Computed values

BN [P63mc], brittle cleavage parallel to the (10-10) crystallographic plane, wurtzite phase by DFT (r2SCAN) (remark: this method missed its lab check; leaves out plastic flow and lattice trapping) -> Griffith K_Ic for the least tough crack-front direction 1.95 MPa m^0.5, maximum Griffith mode-I fracture toughness over crack-front directions 2.01 MPa m^0.5
Si2Ta [P6222], brittle cleavage parallel to the (0001) crystallographic plane, C40-type structure by DFT (r2SCAN) (remark: this method missed its lab check; leaves out plastic flow and lattice trapping) -> ideal brittle (Griffith) fracture toughness under mode I loading 1.45 MPa m^0.5
BeO [P63mc], brittle cleavage parallel to the (0001) crystallographic plane, wurtzite phase by DFT (r2SCAN) (remark: this method missed its lab check; may depend on the slab's thickness; leaves out plastic flow and lattice trapping) -> ideal brittle (Griffith) fracture toughness under mode I loading 1.37 MPa m^0.5
Bi2O2Se [I4/mmm], brittle cleavage parallel to the (001) crystallographic plane, anti-ThCr2Si2-type structure by DFT (r2SCAN) (remark: this method missed its lab check; the clean faces are a reconstruction, which may need heat to form; may depend on the slab's thickness; leaves out plastic flow and lattice trapping) -> Griffith K_Ic for the least tough crack-front direction 0.236 MPa m^0.5, maximum Griffith mode-I fracture toughness over crack-front directions 0.238 MPa m^0.5
IrAl [Pm-3m], cleavage on the (111) plane by DFT (r2SCAN) (remark: this method missed its lab check; r2SCAN probably overstates the clean faces' magnetism; leaves out plastic flow and lattice trapping) -> ideal brittle (Griffith) fracture toughness under mode I loading 1.33 MPa m^0.5
O2Si [P3121], brittle cleavage parallel to the (11-20) crystallographic plane, trigonal α-quartz polymorph by DFT (r2SCAN) (remark: this method missed its lab check; may depend on the slab's thickness; the slab may have begun to change phase, so it may depend on the thickness; the clean faces are a reconstruction, which may need heat to form; leaves out plastic flow and lattice trapping) -> Griffith K_Ic for the least tough crack-front direction 0.482 MPa m^0.5, maximum Griffith mode-I fracture toughness over crack-front directions 0.551 MPa m^0.5
Mo [Im-3m], brittle cleavage parallel to the (210) crystallographic plane by DFT (r2SCAN) (remark: this method missed its lab check; r2SCAN probably overstates the clean faces' magnetism; leaves out plastic flow and lattice trapping) -> Griffith K_Ic for the least tough crack-front direction 1.52 MPa m^0.5, maximum Griffith mode-I fracture toughness over crack-front directions 1.56 MPa m^0.5